Simulation summary

| compound | symmetry | case | theory | remark | result |
|---|---|---|---|---|---|
| CaLa2Pt2(101) | P4/mbm | 14.4 Å film | PBEsol | - | work function φ 2.9 eV |
| monoclinic tungsten diphosphide | - | Al_W, 1 in 12 | rev-vdW-DF2 | - | near-Fermi-level density of states (DOS, window half-width ≈ 0.4 eV) 0.323 states/eV per atom |
| Sn4SSe7 | Cm | isolated sheet, 2 layers | r2SCAN-L | doubtful | conduction band minimum below the vacuum level 5.1 eV |
| InAl3N2As2 | P3m1 | (11-20) surface, 9.1 Å film | PBEsol | - | E_surf 0.4 J m-2 |
| Cs2AgCl7(010) | I4/mmm | 7.6 Å film | HSE06 | - | ionization potential 7.7 eV |
| wurtz-stannite Cu2HgSiS4 | - | Ti_Hg, 1 in 4 | PBEsol | - | total spin magnetic moment of the cell 1.926 μ_B; largest local magnetic moment (spin contribution) 1.290 μ_B |
| Au5Sn(10-10) | R32 | 8.8 Å film | optPBE-vdW | - | work function φ 5.0 eV |
| V4ZnC2S(11-20) | P-6m2 | 7.5 Å film | r2SCAN | - | work function φ 4.1 eV |
| HMnCl3 | P-1 | sheet, 1 layer | r2SCAN | not the ground state | ionization potential 6.5 eV |
| Ti2In2N(11-20) | R-3m | 7.8 Å film | r2SCAN | - | work function φ 3.7 eV |
| HfTiN2(10-10) | P-3m1 | 3.6 Å film | LDA | - | near-Fermi-level density of states (DOS, window half-width ≈ 0.2 eV) 0.513 states/eV per atom |
| gadolinium vanadate | I4_1/amd | Ca_Gd, 1 in 6 | PBEsol | - | substitutional energy 4.1 eV |